DFT results

Ni3Cu7 (C2/m), +3% equibiaxial strain in (010); r²SCAN; distance from nickel to the furthest atom in its first coordination sphere 2.597 Å; (010) out-of-plane strain -4.437 %
C6H14N4O4Se2 (P-1); RS-DDH; calculated bandgap energy 4.74 eV
CoPt4Fe3 (I4/mmm); GGA-PBEsol (remark: not the ground state; doubtful); bulk modulus B 240 GPa
Zr2Ta3Cr (R-3m); r²SCAN; mean density of states in a window of roughly ±0.2 eV centred on E_F 1.388 states/eV per atom
HfTa2AlC3 (R3m); PET-OMat-S (machine-learned potential); lowest zone-center optical phonon frequency (negative if imaginary) 79.17 cm⁻¹
RuPd8 (I4/mmm); r²SCAN; volume 15.0 Å3/atom
Ru3CuGa4 (R-3m), pressure: 12 GPa; MS-PBEl; mean density of states in a window of roughly ±0.2 eV centred on E_F 0.234 states/eV per atom
Bi2Se3S (Cm); SevenNet-0+D3(BJ) (machine-learned potential); E_form -0.37 eV/atom
CaSi4O4 (I41/amd); HSE06; ρ_calc 1.862 g cm⁻³; mean nearest-neighbour (NN) spacing 1.725 Å; unit-cell parameter a 7.274 Å; lattice parameter c 14.59 Å; mean radius of the first coordination shell around the silicon site 1.699 Å
MgMoN2 (P-6m2); LDA; calculated bandgap energy 0.00 eV
BaHfSb2O8 (C2/m); LAK; electron effective mass m* 0.46 mₑ
SrMgAg2In2 (P-3m1), -0.5% biaxial strain in the (0001) plane; PET-OMat-S (machine-learned potential); ΔE vs. the undeformed cell 0.465 meV atom⁻¹; avg. in-plane stress (+ = tension) -0.542 GPa